- GaAl4As5 (I-4m2): B3PW91 computed energy band gap 2.5 eV